Computed values

TiW2NbSe8 (P-6m2), molybdenum at the tungsten position, 1 in 8 / MACE-MPA-0 (machine-learned potential) (remark: doubtful: it includes the strain energy of another functional's geometry) / substitution energy -0.24 eV
CsHg2TlTe2Se2 (C2) / hybrid DFT (HSE06) / median optical transition energy 4.573 eV
HfNb2C2 (C2/m) / hybrid DFT (HSE06) / density of states N(E) averaged over approximately EF ± 0.4 eV 0.247 states/eV per atom
Ta2Nb3C2N3 (P3m1), selenium at the carbon position (next to 6 Ta), 1 in 8 / DFT (r2SCAN) / density of states N(E) averaged over approximately EF ± 0.4 eV 0.388 states/eV per atom
Hf3Co2Au3(10-10) (P-62m), 6.0 Å film / vdW-DF-C09 / density of states N(E) averaged over approximately EF ± 0.2 eV 0.674 states/eV per atom
ScZr2Ni2 (P4/mbm) / DFT (PBEsol) / bulk elastic modulus 125 GPa
PbSe3 (Pnma), neutral missing selenium atom (2-fold site), 32-atom cell / DFT-LDA / computed energy separation between the highest filled and lowest empty states 0.000 eV / computed widest gap in the density of states around EF 0.274 eV
ordered Cd0.5Hg0.375Zn0.125S (Pm), neutral mercury antisite on the cadmium site (site 3 of 4), 32-atom cell / DFT (r2SCAN) / average outward movement of the atoms coordinating the defect site 0.020 angstrom / max. displacement of host atoms 0.028 angstrom
MgTaIr2 (P4/mmm) / OFR2 / density of states N(E) averaged over approximately EF ± 0.4 eV 0.562 states/eV per atom
Hf2TaS2Se4 (P3m1), neutral missing sulfur atom (next to 3 Ta), 36-atom cell, from the pure elements / PET-OMat-S (machine-learned potential) (remark: doubtful: it includes the strain energy of another functional's geometry) / ΔEf 2.50 eV
LaRhSn2(001) (Cmcm), 4.6 Å film / DFT (PBEsol) / surface energy per unit area 1.04 J m⁻²
SrAgAl2Si (Imm2) / DFT (r2SCAN) / formation energy -0.34 eV atom⁻¹